DFT results

compound & symmetry & system & method & result \\
\hline
rhombohedral Na3ZnF6 & R3 & - & r2SCAN+SOC & volume 12.7 Å³ per atom \\
chalcopyrite-type CuPN2 & - & ε_[001] = +2.4%, uniaxial & TM & energy relative to the unstrained cell 3.321 meV/atom; uniaxial stress, positive in tension 4.983 GPa \\